When Al diffusing interstitially in zinc-blende ZnS (path: the lowest for long-range travel, charge +1) is calculated with DFT (PBEsol) (remark: not checked against measurements), the migration barrier Em is 0.77 eV. When an O atom (bonded to 2 In and 2 Zn; 3.53 Å from the defect) at an O vacancy (charge +2; the missing O was bonded to 1 In and 2 Zn; nearest metals In at 2.2 Å, Zn at 2.7 Å, Zn at 2.8 Å, Zn at 2.8 Å and Zn at 3.0 Å) in amorphous indium gallium zinc oxide with an atomic ratio of In:Ga:Zn = 5:1:6 is calculated with HSE06 on r2SCAN geometries (remark: such values missed their lab check; a learned potential made the glass; includes a lasting rearrangement of the glass), the ¹⁷O NMR quadrupolar coupling parameter C_Q is 3.09 MHz. We ran HSE06 ΔSCF on r2SCAN+rVV10 geometries on an N atom (in C11H24HfN3; bonded to 2 C and Hf; accepting an H bond from O) of reacted HfCp(NMe2)3 (turned into C11H24HfN3 (with H from the slab, on Hf and O)) on surface-hydroxylated m-HfO2(001) (7.6 OH_br/nm²) (surface coverage 0.95 nm⁻²) (remark: not checked against measurements; other products may be lower) and found that its core-level N 1s binding-energy shift relative to N bonded to 2 C and Hf in gaseous HfCp(NMe2)3, a mean over 3 such atoms is 0.59 eV. We ran LC-ωPBE-D3(BJ)/SMD//B3LYP-D4 on the aqueous cleavage of the Si-H bond of Si(CH3)3-H (a cluster model of hydrogen-rich SiC or SiCO) by F⁻ (microsolvated by 3 extra waters, 1 mol/L etchant, associative route) (remark: this method missed its lab check; the change with temperature is unreliable) and found that its common logarithm of the transition-state theory (TST) rate per bond per second in 1 molar etchant at 80 °C is -5.7.